Calculated properties

Compound, Symmetry, Theory, Computed least direct gap [eV]
TiK3Br6, "P2_1/c, #14", r2SCAN+U+rVV10, 1.83
GdYP2O8, "I-4m2, #119", HSE06, 7.84